Simulation summary

r2SCAN meta-GGA run on Si-centred dangling bond with mixed Si₂O back-bonding near SiO2 on Si-strained Si0.75Ge0.25(001), 0.7 Å into the Si0.75Ge0.25 from interface 2, total charge -1, reaction: Si-H → H in one of that atom's back bonds (remark: one path at one site in one model; a carrier stays in the bands, so the reacting atoms have another charge; the same calculation in HSE06 missed its lab check) finished: forward reaction barrier = 1.85 eV, reverse energy barrier = 0.05 eV, energy of the final state relative to the initial state = 1.80 eV
HISS run on an O vacancy near the interface of amorphous Al2O3 on amorphous InGaZnO4, 1.4 Å into the amorphous Al2O3 from interface 2, total charge +2, reaction: H in the O vacancy + H on a nearby anion → the vacancy + H2 (remark: one path at one site in one model; the start differs between HSE06 and r2SCAN; not checked against measurements) finished: forward reaction barrier = 1.48 eV